Computed values

With DFT-HSE06, we obtain for ordered Zr2Si0.5Ge0.5 in No. 127 (superlattice period 2 + 2) a V/N of 19.6 Å³/atom.
Calculations on β1-trinickel silicide with LAK yield a V/N of 10.8 Å³/atom.
With DFT-r2SCAN, we obtain for MgAlGaSe4 in P2 (2 + 2 superlattice) a V/N of 25.3 Å³/atom.
Calculations on Cr4CoRh in F-43m (1 + 1 superlattice) with PET-OMat-S (machine-learned potential) yield a V/N of 12.0 Å³/atom.